Al–Tc pair (neutral atoms, isolated), lowest electronic state found, classical scattering by the repulsive part of the potential, Tc striking Al at rest, by laboratory energy; scalar-relativistic r2SCAN (remark: not checked against measurements); nuclear stopping cross-section εn at an incident energy of 463 eV 573 eV Å²; nuclear stopping cross-section εn at an incident energy of 1389 eV 1020 eV Å²; nuclear stopping cross-section εn at an incident energy of 4629 eV 1660 eV Å²; nuclear stopping cross-section εn at an incident energy of 13886 eV 2390 eV Å²
Mg–W pair (neutral atoms, isolated), lowest electronic state found, classical scattering by the repulsive part of the potential, Mg striking W at rest, by laboratory energy; scalar-relativistic r2SCAN (remark: not checked against measurements); nuclear stopping cross-section εn at an incident energy of 113 eV 89.7 eV Å²; nuclear stopping cross-section εn at an incident energy of 340 eV 158 eV Å²; nuclear stopping cross-section εn at an incident energy of 1132 eV 268 eV Å²; nuclear stopping cross-section εn at an incident energy of 3397 eV 406 eV Å²
an isolated pair of neutral Li and Se atoms, lowest electronic state found, classical scattering by the repulsive part of the potential, Se striking Li at rest, by laboratory energy; scalar-relativistic r2SCAN (remark: not checked against measurements); nuclear stopping cross-section εn at an incident energy of 1238 eV 323 eV Å²; nuclear stopping cross-section εn at an incident energy of 3714 eV 497 eV Å²; nuclear stopping cross-section εn at an incident energy of 12379 eV 661 eV Å²; nuclear stopping cross-section εn at an incident energy of 37137 eV 739 eV Å²
Co–Pt pair (neutral atoms, isolated), lowest electronic state found, classical scattering by the repulsive part of the potential, Co striking Pt at rest, by laboratory energy; scalar-relativistic r2SCAN (remark: not checked against measurements); nuclear stopping cross-section εn at an incident energy of 130 eV 193 eV Å²; nuclear stopping cross-section εn at an incident energy of 391 eV 380 eV Å²; nuclear stopping cross-section εn at an incident energy of 1302 eV 738 eV Å²; nuclear stopping cross-section εn at an incident energy of 3906 eV 1250 eV Å²
an isolated pair of neutral Ar and Ni atoms, lowest electronic state found, classical scattering by the repulsive part of the potential, Ar striking Ni at rest, by laboratory energy; scalar-relativistic r2SCAN (remark: not checked against measurements); nuclear stopping cross-section εn at an incident energy of 168 eV 243 eV Å²; nuclear stopping cross-section εn at an incident energy of 504 eV 438 eV Å²; nuclear stopping cross-section εn at an incident energy of 1681 eV 785 eV Å²; nuclear stopping cross-section εn at an incident energy of 5042 eV 1130 eV Å²
an isolated pair of neutral Br and Hf atoms, lowest electronic state found, classical scattering by the repulsive part of the potential, Br striking Hf at rest, by laboratory energy; scalar-relativistic r2SCAN (remark: not checked against measurements); nuclear stopping cross-section εn at an incident energy of 145 eV 304 eV Å²; nuclear stopping cross-section εn at an incident energy of 434 eV 577 eV Å²; nuclear stopping cross-section εn at an incident energy of 1448 eV 1070 eV Å²; nuclear stopping cross-section εn at an incident energy of 4343 eV 1800 eV Å²
Mg–Tc pair (neutral atoms, isolated), lowest electronic state found, classical scattering by the repulsive part of the potential, Tc striking Mg at rest, by laboratory energy; scalar-relativistic r2SCAN (remark: not checked against measurements); nuclear stopping cross-section εn at an incident energy of 503 eV 578 eV Å²; nuclear stopping cross-section εn at an incident energy of 1508 eV 1000 eV Å²; nuclear stopping cross-section εn at an incident energy of 5028 eV 1620 eV Å²; nuclear stopping cross-section εn at an incident energy of 15085 eV 2310 eV Å²
Zn–Br pair (neutral atoms, isolated), lowest electronic state found, classical scattering by the repulsive part of the potential, Zn striking Br at rest, by laboratory energy; scalar-relativistic r2SCAN (remark: not checked against measurements); nuclear stopping cross-section εn at an incident energy of 182 eV 341 eV Å²; nuclear stopping cross-section εn at an incident energy of 545 eV 643 eV Å²; nuclear stopping cross-section εn at an incident energy of 1818 eV 1210 eV Å²; nuclear stopping cross-section εn at an incident energy of 5455 eV 1870 eV Å²